{"compound": "Ta9Te8", "space_group": "P1", "method": "DFT (r2SCAN)", "⟨q_Bader⟩(Ta) [e]": 0.72, "⟨q_Bader⟩(Te) [e]": -0.80}
{"compound": "HoIrF7", "space_group": "P21", "method": "r2SCAN shifted to the HSE06 gap", "remark": "4f levels left out", "calculated absorption onset energy minus bandgap [eV]": 0.00, "optical absorption edge at 10 μm⁻¹ (direct transitions only) [eV]": 2.24, "linear absorption coefficient (direct transitions, 589 nm) [per μm]": 0.00, "ideal solar conversion efficiency of a 0.5 micron thick PV cell without phonon-assisted absorption [%]": 8.5}
{"compound": "Sr2InReN4", "space_group": "P-1", "method": "DFT (r2SCAN)", "E_form [eV per atom]": -0.79}
{"compound": "Mg4VN4", "space_group": "P-1", "method": "DFT (r2SCAN)", "nearest-neighbour bond length d(V–N) [Å]": 1.79, "nearest-neighbour bond length d(Mg–N) [Å]": 2.06}
{"compound": "Nb12Sn3Bi", "space_group": "Pmmm", "method": "DFT (r2SCAN)", "mean imaginary part of the interband dielectric function from 800 to 2500 nm": 44}
{"compound": "SrCe2ZnN4", "space_group": "Cmcm", "method": "DFT (r2SCAN)", "N 2p orbital occupancy per atom": 4.1, "occupied N 2p band center relative to the valence band maximum [eV]": -1.55}
{"compound": "SrAu11Ga", "space_group": "C2/m", "method": "DFT (r2SCAN)", "elastic stiffness C44 [GPa]": 29.5, "elastic stiffness C55 [GPa]": 24.3, "elastic stiffness C66 [GPa]": 14.9, "elastic stiffness C15 [GPa]": -8.4, "elastic stiffness C25 [GPa]": -6.6, "elastic stiffness C35 [GPa]": -14.6}
{"compound": "bismuth oxytelluride", "space_group": "I4/mmm", "method": "DFT (r2SCAN)", "bulk modulus B [GPa]": 80}
{"compound": "Fr2AgBiBr6", "space_group": "Fm-3m", "method": "r2SCAN+rVV10 shifted to the HSE06 gap", "n∞": 2.17, "ion-clamped dielectric constant": 4.70, "n(589 nm)": 2.34, "optical absorption edge at 1 μm⁻¹ (direct transitions only) [eV]": 3.20, "calculated absorption onset energy minus bandgap [eV]": 1.11, "optical absorption edge at 10 μm⁻¹ (direct transitions only) [eV]": 3.20}
{"compound": "Sc5Se4S", "space_group": "Immm", "method": "DFT (r2SCAN)", "fraction of daylight transmitted by a 10-nm-thick film [%]": 77, "width of the hyperbolic frequency range [eV]": 0.00, "mean imaginary part of the interband dielectric function from 800 to 2500 nm": 6.3}
{"compound": "MnAu2Zn8", "space_group": "Immm", "method": "DFT (r2SCAN)", "⟨q_Bader⟩(Mn) [e]": 0.48, "⟨q_Bader⟩(Au) [e]": -0.99, "⟨q_Bader⟩(Zn) [e]": 0.19}
{"compound": "Ti3V2Sb(PO4)6", "space_group": "R3", "method": "hybrid DFT (HSE06)", "largest absolute integrated magnetization in any V atomic sphere [μ_B]": 2.37, "largest absolute integrated magnetization in any Ti atomic sphere [μ_B]": 0.70}
{"compound": "indium metaphosphate", "space_group": "Cc", "experiment": "InP3O9 (phase not stated): band gap = 5.6 eV", "method": "GW (G₀W₀@r2SCAN)", "calculated minimum direct energy gap [eV]": 8.28, "Z_VBM": 0.81, "Z(CBM)": 0.86, "calculated Eg (with SOC) [eV]": 8.29, "calculated direct band gap with SOC [eV]": 8.29}
{"compound": "KLiPdF6", "space_group": "P312", "method": "DFT (r2SCAN)", "zz component of the K electric-field-gradient tensor in its principal axis system [×10²¹ V/m²]": -2.52, "ηQ(K)": 0.00, "magnitude of the K quadrupole coupling constant [MHz]": 3.67, "position of the highest-frequency peak in the potassium NQR spectrum [MHz]": 1.84, "zz component of the Li electric-field-gradient tensor in its principal axis system [×10²¹ V/m²]": 0.007, "ηQ(Li)": 0.00}
{"compound": "CuIn4SbS8", "space_group": "R3m", "method": "DFT (r2SCAN)", "bulk modulus B [GPa]": 71}
{"compound": "BaCaTaN3", "space_group": "Cmcm", "method": "DFT (r2SCAN)", "cell volume per atom [Å^3/atom]": 16.6}
{"compound": "ScFeB4", "space_group": "Pbam", "system": "57Fe Mössbauer parameters", "method": "DFT (r2SCAN)", "Fe isomer shift relative to α-Fe [mm/s]": 0.12, "Mössbauer quadrupole splitting of iron [mm/s]": 0.54, "zz component of the Fe electric-field-gradient tensor in its principal axis system [×10²¹ V/m²]": 3.16, "ηQ(Fe)": 0.38}
{"compound": "LiTl3U2Se6", "space_group": "C2/m", "method": "hybrid DFT (HSE06)", "calculated minimum direct energy gap [eV]": 1.87}
{"compound": "ScTa5C6", "space_group": "C2/m", "method": "DFT (r2SCAN)", "E_form [eV per atom]": -0.78}
{"compound": "Mn3B2", "space_group": "P4/mbm", "method": "DFT (r2SCAN)", "ε′(633 nm)": -6.8, "imaginary part of the dielectric function at 633 nm": 26}
{"compound": "CaNi2Sn", "space_group": "R-3m", "method": "DFT (r2SCAN)", "E_form [eV per atom]": -0.33}
{"compound": "NaLiPbO3", "space_group": "C2/m", "method": "DFT (r2SCAN)", "calculated E_gap [eV]": 1.96}
{"compound": "AgSb2TeS3", "space_group": "R-3m", "method": "r2SCAN+rVV10", "Fermi-level DOS projected onto Ag 4d orbitals (per eV per Ag atom)": 0.11, "Fermi-level DOS projected onto Sb 5s orbitals (per eV per Sb atom)": 0.22, "Fermi-level DOS projected onto Sb 5p orbitals (per eV per Sb atom)": 0.030, "Fermi-level DOS projected onto Te 5s orbitals (per eV per Te atom)": 0.005, "Fermi-level DOS projected onto Te 5p orbitals (per eV per Te atom)": 0.80, "Fermi-level DOS projected onto S 3p orbitals (per eV per S atom)": 0.30}
{"compound": "Mg2CuAu8", "space_group": "Immm", "method": "DFT (r2SCAN)", "optical reflectivity R at 450 nm [%]": 59, "optical reflectivity R at 550 nm [%]": 71, "optical reflectivity R at 633 nm [%]": 80, "optical reflectivity R at 650 nm [%]": 81}